formula & space group & system & functional & remark & result \\
\hline
Mg-doped polar orthorhombic Hf$_{0.5}$Zr$_{0.5}$O$_{2}$ (Pca2₁) with Mg on 3.12% of cation sites and charge-compensating vacancies on 1.56% of O sites & - & single-domain (111) epitaxial film at -2% in-plane biaxial strain, single Zr$_{16}$Hf$_{15}$MgO$_{63}$ SQS, 1 ∥ long axis, 3 ∥ polarization defined relative to the fluorite phase & r2SCAN & not checked against measurements & elastic stiffness constant C$_{11}$ 403 GPa; elastic stiffness constant C$_{22}$ 407 GPa; elastic stiffness constant C$_{33}$ 400 GPa; elastic stiffness constant C$_{23}$ 138 GPa; elastic stiffness constant C$_{13}$ 129 GPa; elastic stiffness constant C$_{12}$ 163 GPa \\
amorphous In-Ga-Zn-O (In:Ga:Zn = 2:2:1) & - & 28 Ga atoms, defect-free, melt-quenched sample 5 & r2SCAN & such values missed their lab check; a learned potential made the glass & all-site mean magnitude of C_Q (eQV_zz/h) for ⁷¹Ga 15.7 MHz; mean absolute ⁷¹Ga quadrupolar coupling constant C_Q over the 14 sites coordinated by 4 O atoms 16.9 MHz; mean absolute ⁷¹Ga quadrupolar coupling constant C_Q over the 12 sites coordinated by 5 O atoms 13.4 MHz \\
monoclinic Ga$_{2}$O$_{3}$ & - & S dopant on an O site (S$_\text{O}$), threefold O site next to two octahedrally coordinated Ga atoms, charge-neutral defect, isotropic average & HSE06 (partly with r²SCAN force constants) + T-matrix and Boltzmann transport & the same calculation in r2SCAN missed its lab check & κ$_{L}$ at 300 K with 1 × 10¹⁷ defects/cm³ 16.2 W/m·K; phonon heat conductivity for 1 × 10¹⁸ defects per cubic centimetre at 300 K 16.2 W/m·K; lattice thermal conductivity at 300 K for a defect concentration of 1 × 10¹⁹ cm⁻³ 16.1 W/m·K; lattice thermal conductivity κ$_{L}$ (300 K, 1e20 defects/cm³) 15.2 W/m·K; k$_{L}$ (300 K, defect conc. 1e21 cm⁻³) 11.1 W/m·K \\
RuAl & #221 & vacancy-assisted Pd migration, substitutional on the Ru site, paired with V_Ru & RPBE on r²SCAN geometries & not checked against measurements; activation energies built on it missed their lab check & migration energy for three-dimensional diffusion 2.19 eV; energy of the highest solute–vacancy exchange transition state above the lowest-energy solute–vacancy pair 1.79 eV \\
TbScO$_{3}$ crystallized in a perovskite lattice & - & single-domain Pnma phase at 0 K, lattice fixed at its stress-free parameters, a ≤ b ≤ c in pseudocubic notation & PBEsol & - & lowest principal static dielectric constant 22.3; middle principal value of the diagonalised static permittivity tensor 25.9; largest principal component of the total (electronic + ionic) static dielectric tensor 29.9 \\
Si2N2O & Cmc21 & O on N's site next to a vacancy of N, charge -2, atom: Si with 2 O at 1.64 to 1.73 Å, 1 N at 1.93 Å and 2 Si at 2.29 to 2.36 Å, 1.6 Å from the defect & PBEsol ΔSCF on r²SCAN geometries & such values missed their lab check; the frozen core may make Si's shifts 10 to 20% too large & Si 2p core-electron binding energy shift (ΔCEBE) relative to the pristine lattice -2.59 eV \\
free-standing HfO$_{2}$ slab (parent phase: tetragonal P42/nmc, orientation: (110), cation layers: 6) & - & orientation given for a 3.6 × 3.6 × 5.2 Å bulk cell, each surface carrying 2 adsorbed HF per 26 Å² & r²SCAN+rVV10 & not checked against measurements; it may have no barrier to the lower form; only metastable & surface stress σ$_{s}$ parallel to the 5.04 Å side of the cell (+ tensile, − compressive) 0.93 N/m; surface stress σ$_{s}$ perpendicular to the 5.04 Å cell vector (negative if compressive) 1.56 N/m; magnitude of the surface shear stress along the 5.04 Å cell edge 0.00 N/m \\
Al$_{2}$SiO$_{5}$ with an amorphous structure & - & one He atom, lowest-energy solute site in one amorphous cell, centred 2.62 Å from the nearest atom of the solute-free host, minimum solute–host separation r(He–O) = 2.64 Å & rev-vdW-DF2 on r²SCAN+rVV10 geometries & not checked against measurements; a learned potential made the glass & ΔE$_{sol}$ (free gas → dissolved state, negative if exothermic) 0.04 eV \\
rutile SnO$_{2}$ & #136 & Al-F pair (Al$_\text{Sn}$–F$_\text{O}$), charge 0, atom: F with 2 Sn at 2.17 Å, 1 Al at 2.25 Å and 5 O at 2.62 to 2.80 Å, part of the defect & r²SCAN ΔSCF & such values missed their lab check, which had only other elements & F 1s binding energy minus that of fluorine substituting for oxygen in charge state +1 -0.86 eV; initial-state contribution to the F 1s core-level shift relative to substitutional F on the O site in charge state +1 -0.88 eV; F 1s XPS shift due to final-state effects (referenced to fluorine substituting for oxygen in the +1 charge state) 0.02 eV \\
(0001)-oriented 4H-SiC in which every outermost silicon atom carries one hydrogen atom & - & etch step (*C)3SiH + HCl(g) → (*C)3SiCl + H2(g) (HCl replacing H), supercell cross-section 0.98 nm² & HSE06-D3(BJ)//r²SCAN+rVV10 & r2SCAN+rVV10 missed its lab check on barriers; on the hexagonally stacked one of this polytype's two terraces & activation barrier relative to the adsorbed reactants 1.73 eV; ΔE‡ measured from the separated reactants 1.56 eV; E(TS) − E(adsorbed products) 2.57 eV; effective barrier (largest energy rise from an earlier to a later state along the pathway, including desorption) 1.73 eV \\
the aqueous cleavage of the Si-N bond of Si(NHSiH3)2(NH2)-NH2 (a cluster model of silicon nitride) by HF & - & 3 further explicit waters, etchant at 1 mol/L, associative path & B3LYP-D4/C-PCM & this method missed its lab check; ωB97M-V's Si-N barriers are far below those from measured etch rates & free energy rise between the two structures that determine the ωB97M-V barrier (25 °C) 15.2 kJ/mol \\
the reaction CH2CNHC* → CH2CNC* + H* on Ni(111) & - & - & RPBE//rev-vdW-DF2 & not checked against measurements & reaction energy for separately adsorbed reactants and products -0.03 eV \\
Al(C2H5)2Cp adsorbed on Al/Ni-terminated NiAl(110) & - & - & rev-vdW-DF2 & this method missed its lab check; some starts fell apart, so it may be short-lived & formation energy (against Al(C2H5)2Cp(g)) -1.36 eV; formation energy, ΔE$_{form}$, using solid Al, CH$_{4}$ gas and H$_{2}$ gas as references 7.27 eV \\
cubic InP & #216 & Hf dopant on an In site (Hf$_\text{In}$), charge +1, defect conc. 1E20 cm-3, w/o free-carrier scattering & HSE06 (partly with r²SCAN force constants) + T-matrix and Boltzmann transport & the same calculation in r2SCAN missed its lab check on dopants that give free carriers; the defect's scattering is probably a little low & mean phonon scattering rate at 0.5 THz due solely to defect-induced IFC changes 0.038 ns⁻¹; mean phonon scattering rate at 1 THz due solely to defect-induced IFC changes 0.92 ns⁻¹; mean phonon scattering rate at 1.5 THz due solely to defect-induced IFC changes 8.2 ns⁻¹; mean phonon scattering rate at 2 THz due solely to defect-induced IFC changes 28 ns⁻¹; mean phonon scattering rate at 3 THz due solely to defect-induced IFC changes 26 ns⁻¹ \\
silver in place of an titanium atom in amorphous TiSi & - & arithmetic mean over sites & RPBE on r²SCAN geometries & not checked against measurements; a learned potential made the glass; only 2 sites gave a value; sites were chosen for an easy hop of the host's atom & migration barrier into a neighboring Ti vacancy 0.19 eV \\
InGaZnO$_{4}$ (amorphous, low density, 5.53 g/cm³) & - & Zn atom (bonded to 5 O; to 4 O without the defect; 3.63 Å from the defect) at interstitial H (charge -1; as H on metal; nearest metals Zn at 1.7 Å, In at 1.9 Å, Ga at 3.1 Å, Ga at 3.4 Å and Zn at 3.4 Å) & HSE06 on r²SCAN geometries & such values missed their lab check; a learned potential made the glass; usually not the lowest form at this charge & C_Q (e²qQ/h) of ⁶⁷Zn -26.4 MHz \\